Computed values

With DFT-r2SCAN, we obtain for X2-Lu2SiO5 a density of 7.38 g/cm³, an energy above competing phases of -12 meV/atom and a cohesive energy of 7.02 eV/atom. In experiments on it, the density is 7.4 g/cm³. With DFT-r2SCAN, we obtain for Br1 Cu1 S4 Zn4 [P213] a volume of 20.2 Å³/atom.